detailed balance with unit sticking on optB88-vdW//rev-vdW-DF2 gives SiF3I adsorbed on Ru/Si-terminated CsCl-type RuSi(110) (remark: the same calculation in rev-vdW-DF2 missed its lab check on binding energies) a log10 of the rate constant for desorption in s⁻¹ at 200 °C of 10.8, a log10 of the rate constant for desorption in s⁻¹ at 300 °C of 11.7 and a log10 of the rate constant for desorption in s⁻¹ at 400 °C of 12.2.
detailed balance with unit sticking on rev-vdW-DF2 predicts that SiCl2I2 adsorbed on Si-terminated tetragonal MoSi2(112) (remark: this method missed its lab check on binding energies; an adsorbate has partly split) has a log10 of the rate constant for desorption in s⁻¹ at 200 °C of 6.7, a log10 of the rate constant for desorption in s⁻¹ at 300 °C of 8.3 and a log10 of the rate constant for desorption in s⁻¹ at 400 °C of 9.4.
detailed balance with unit sticking on optB88-vdW//rev-vdW-DF2 predicts that MoI₃_ads on molybdenum (321) (remark: the same calculation in rev-vdW-DF2 missed its lab check on binding energies; a bond is so stretched that an adsorbate may be little more than its pieces; some starts fell apart, so it may be short-lived) has a log10 of the rate constant for desorption in s⁻¹ at 200 °C of -67.2, a log10 of the rate constant for desorption in s⁻¹ at 300 °C of -52.4 and a log10 of the rate constant for desorption in s⁻¹ at 400 °C of -41.9.
detailed balance with unit sticking on rev-vdW-DF2 predicts that CH2NH adsorbed on Co/Si-terminated CoSi(100) (remark: this method missed its lab check on binding energies) has a log10 of the rate constant for desorption in s⁻¹ at 200 °C of -2.3, a log10 of the rate constant for desorption in s⁻¹ at 300 °C of 1.2 and a log10 of the rate constant for desorption in s⁻¹ at 400 °C of 3.6.
detailed balance with unit sticking on rev-vdW-DF2 predicts that AlBrCl2 adsorbed on Al-terminated Al3Ta(110) (remark: this method missed its lab check on binding energies) has a log10 of the rate constant for desorption in s⁻¹ at 200 °C of -7.2, a log10 of the rate constant for desorption in s⁻¹ at 300 °C of -3.0 and a log10 of the rate constant for desorption in s⁻¹ at 400 °C of -0.1.
detailed balance with unit sticking on r2SCAN+rVV10//rev-vdW-DF2 predicts that CH3NCH2 adsorbed on Si-terminated TiSi(210) (axes b < c < a) (remark: the same calculation in rev-vdW-DF2 missed its lab check on binding energies) has a log10 of the rate constant for desorption in s⁻¹ at 200 °C of -0.3, a log10 of the rate constant for desorption in s⁻¹ at 300 °C of 2.9 and a log10 of the rate constant for desorption in s⁻¹ at 400 °C of 5.1.
detailed balance with unit sticking on r2SCAN+rVV10//rev-vdW-DF2 predicts that SiH₃OC(CH₃)(CHC(CH₃)(O)) on NiSi(111) terminated by both Ni and Si (remark: the same calculation in rev-vdW-DF2 missed its lab check on binding energies; a lower, chelated state may have been missed) has a log10 of the rate constant for desorption in s⁻¹ at 200 °C of -5.7, a log10 of the rate constant for desorption in s⁻¹ at 300 °C of -1.4 and a log10 of the rate constant for desorption in s⁻¹ at 400 °C of 1.6.
detailed balance with unit sticking on r2SCAN+rVV10//rev-vdW-DF2 gives CH₃C(CH₂)CH₃_ads on iridium (111) (remark: the same calculation in rev-vdW-DF2 missed its lab check on binding energies) a log10 of the rate constant for desorption in s⁻¹ at 200 °C of 1.7, a log10 of the rate constant for desorption in s⁻¹ at 300 °C of 4.5 and a log10 of the rate constant for desorption in s⁻¹ at 400 °C of 6.4.
detailed balance with unit sticking on r2SCAN+rVV10//rev-vdW-DF2 gives Al(N(CH3)2)2(EtCp) adsorbed on Al/Ir-terminated IrAl(110) (remark: the same calculation in rev-vdW-DF2 missed its lab check on binding energies) a log10 of the rate constant for desorption in s⁻¹ at 200 °C of -22.6, a log10 of the rate constant for desorption in s⁻¹ at 300 °C of -14.8 and a log10 of the rate constant for desorption in s⁻¹ at 400 °C of -9.5.
detailed balance with unit sticking on optB88-vdW//rev-vdW-DF2 gives WO₃_ads on tungsten (110) (remark: the same calculation in rev-vdW-DF2 missed its lab check on binding energies) a log10 of the rate constant for desorption in s⁻¹ at 200 °C of -46.0, a log10 of the rate constant for desorption in s⁻¹ at 300 °C of -34.9 and a log10 of the rate constant for desorption in s⁻¹ at 400 °C of -27.2.
detailed balance with unit sticking on RPBE//rev-vdW-DF2 gives adsorbed 1,3-C6H8 (cyclohexadiene) on Rh(111) (chd: 1,3-cyclohexadiene) (remark: the same calculation in rev-vdW-DF2 missed its lab check on binding energies) a log10 of the rate constant for desorption in s⁻¹ at 200 °C of 11.0, a log10 of the rate constant for desorption in s⁻¹ at 300 °C of 12.2 and a log10 of the rate constant for desorption in s⁻¹ at 400 °C of 13.1.
detailed balance with unit sticking on RPBE//rev-vdW-DF2 predicts that ZnI₂_ads on copper (111) (remark: the same calculation in rev-vdW-DF2 missed its lab check on binding energies; an adsorbate has partly split; close to its periodic image, so may depend on the cell's size; some starts fell apart, so it may be short-lived) has a log10 of the rate constant for desorption in s⁻¹ at 200 °C of 10.7, a log10 of the rate constant for desorption in s⁻¹ at 300 °C of 11.5 and a log10 of the rate constant for desorption in s⁻¹ at 400 °C of 12.0.